DFT results

Compound; Symmetry; System; Method; Result
AlPtPd; Pnma, no. 62; -; r²SCAN; DOS at EF 0.32 per eV per atom
La2WN3; Immm; -; r²SCAN; "La 5d orbital occupancy per atom 1.5; occupied La 5d band centre relative to EF -3.37 eV; La 4f orbital occupancy per atom 0.2; occupied La 4f band centre relative to EF -2.66 eV; W 5d orbital occupancy per atom 3.9; occupied W 5d band centre relative to EF -3.63 eV"
Fe12Gd2P7; Pm, no. 6; Mössbauer signal from 155Gd nuclei; r²SCAN; average isomer shift relative to the SmPd3 source 0.53 mm/s
In2ZnCu5; P4/mmm, no. 123; -; r²SCAN; "Drude plasma frequency 8.51 eV; Fermi velocity vF (rms) 13.2 ×10⁵ m/s; product of electrical resistivity ρ and carrier mean free path λ 9.10 ×10⁻¹⁶ Ω m²; min. plasma freq. 8.21 eV; largest principal value of ωp 8.65 eV; ρ × λ (best axis) 8.80 ×10⁻¹⁶ Ω m²"
smirnite (Bi2O5Te); -; -; r2SCAN+rVV10 shifted to the HSE06 gap; "photon energy at which the direct absorption coefficient reaches 1 μm⁻¹ 3.46 eV; theoretical absorption onset relative to the band gap 0.32 eV; photon energy at which the direct absorption coefficient reaches 10 μm⁻¹ 4.22 eV; α_dir(589 nm) 0.00 per μm; ideal solar cell efficiency for a 0.5 μm thick absorber with direct absorption only 1.8 %"
PtRh2Ti3; P4/mmm, no. 123; -; r²SCAN; "mean atoms-in-molecules (AIM) basin volume for Ti 9.7 Å3; mean atoms-in-molecules (AIM) basin volume for Rh 19.5 Å3; mean atoms-in-molecules (AIM) basin volume for Pt 21.7 Å3"
Rh2Zr2La; I4/mmm, no. 139; -; r²SCAN; "spectral reflectance R(λ) at 450 nm 49 %; spectral reflectance R(λ) at 550 nm 51 %; spectral reflectance R(λ) at 633 nm 53 %; spectral reflectance R(λ) at 650 nm 53 %"
PdPt3Zn; P21/m; -; r²SCAN; "Re εr at 633 nm wavelength -12; ε2 at 633 nm 23"
Cu2NpLiP2; P-3m1, no. 164; -; r²SCAN; "resistivity × MFP, worst axis 78.5 ×10⁻¹⁶ Ω m²; spin polarisation of the current 77 %"
MoCeLi2F8; P-1, no. 2; -; r2SCAN+U; "mean atoms-in-molecules (AIM) basin volume for Li 3.1 Å3; mean atoms-in-molecules (AIM) basin volume for Ce 18.1 Å3; mean atoms-in-molecules (AIM) basin volume for Mo 12.7 Å3; mean atoms-in-molecules (AIM) basin volume for F 14.4 Å3"
IrPdFeO6; P-31c, no. 163; -; r2SCAN+U; average volume per atom 10 Å^3/atom
IrNi3Ca2As4; P-4m2, no. 115; -; r²SCAN; "main component Vzz of the EFG tensor at Ca 0.27 ×10²¹ V/m²; calcium electric field gradient (EFG) asymmetry parameter 0.96; Ca NQCC (absolute value) 0.271 MHz; highest Ca NQR frequency 0.052 MHz"
Ga7Sr2Ge; P-4m2, no. 115; -; r²SCAN; "average Bader charge of Sr 1.39 e; average Bader charge of Ga -0.32 e; average Bader charge of Ge -0.57 e"
CuBi2RbBr8; P-1, no. 2; -; r2SCAN+rVV10; "dNN(Cu–Br) 2.25 Å; dNN(Bi–Br) 2.69 Å; dNN(Rb–Br) 3.27 Å"
Zn8Ru3La3; Immm, no. 71; -; r²SCAN; "spectral reflectance R(λ) at 450 nm 57 %; spectral reflectance R(λ) at 550 nm 59 %; spectral reflectance R(λ) at 633 nm 62 %; spectral reflectance R(λ) at 650 nm 63 %"
NpIn2Cl4F2; C2/m, no. 12; -; HSE; theoretical E_gap 2.6 eV